When O on C's site next to O on C's site in 4H-SiC [P63mc] (in its lowest form at each charge) is calculated with HSE06 (remark: a charge isn't stable at this strain; not checked against measurements), the change in formation energy at +2% biaxial strain in the (001) plane (charge -1, Fermi level at the valence band top) is -208 meV, the change in formation energy at -1% strain under uniaxial stress along [100] in the most favourable orientation (charge -1, Fermi level at the valence band top) is -63 meV and the change in formation energy at +1% strain under uniaxial stress along [100] in the most favourable orientation (charge -1, Fermi level at the valence band top) is -70 meV.
We ran HSE06 on C on Si's site next to interstitial O in alpha-quartz SiO2 [P3221] (in its lowest form at each charge) (remark: the supercell may bias an open shell's anisotropy; it may have changed its form; not checked against measurements) and found that its change in formation energy at +2% biaxial strain in the (001) plane (charge +1, Fermi level at the valence band top) is 86 meV.
We ran HSE06 on the point defect V_O in HfO2 [Pca2_1] (ground-state configuration in each charge state) (remark: the supercell may bias an open shell's anisotropy; a charge isn't stable at this strain; not checked against measurements) and found that its change in formation energy at +2% biaxial strain in the (001) plane (charge +1, Fermi level at the valence band top) is 42 meV.
When the N_O–F_O center in theta-Al2O3 (ground-state configuration in each charge state) is calculated with HSE06 (remark: a charge isn't stable at this strain; not checked against measurements), the change in formation energy at +2% biaxial strain in the (001) plane (charge -2, Fermi level at the valence band top) is -406 meV.
When the O_i–Al_La center in hexagonal La2O3 (ground-state configuration in each charge state) is calculated with HSE06 (remark: the supercell may bias an open shell's anisotropy; it may have changed its form; not checked against measurements), the change in formation energy at +2% biaxial strain in the (001) plane (charge +1, Fermi level at the valence band top) is 321 meV.
We ran HSE06 on the W_In–Li_Zn center in InGaZnO4 [P2/m] (ordered cation sublattice, most stable configuration taken separately for each charge state) (remark: it may have changed its form; not checked against measurements) and found that its change in formation energy at +2% biaxial strain in the (001) plane (charge +2, Fermi level at the valence band top) is 301 meV.
When the point defect Be_Ti in C54 TiSi2 [Fddd] is calculated with PBEsol (remark: it may have changed its form; not checked against measurements), the change in formation energy at +2% biaxial strain in the (001) plane is 53 meV.